Compound & Symmetry & System & Theory & Remark & Result \\
\hline
Cu6Zn5Ge & P2/m & neutral Cu vacancy (next to 4 Cu, 1 Ge and 7 Zn), 24-atom cell, from the pure elements & LDA & doubtful: it includes the strain energy of another functional's geometry & formation energy 0.67 eV \\
trimanganese silicide (Mn3Si) & Pmmn & (001) face, 4.2 Å thick & HISS & doubtful: the cells may differ in a second way, such as a distortion that only some of them made, so their differences needn't come from the stated change & density of states within about 0.2 eV of the Fermi level 0.355 states/eV per atom; spin polarisation near the Fermi level 10.05 %; largest spin moment on one atom 4.031 μB \\